Formula  Space group  experiment  Method  Bulk modulus B [GPa]
HgMg2S3  Cc  -  PET-OMAD-S (machine-learned potential)  57
BiCsSSe  Cm  -  PBEsol  37
Cu4SbSn  R-3m  -  PET-OMAD-S (machine-learned potential)  96
O4SrW  P2/c  O4SrW (I41/a): bulk modulus 64 GPa  PET-OMAD-S (machine-learned potential)  84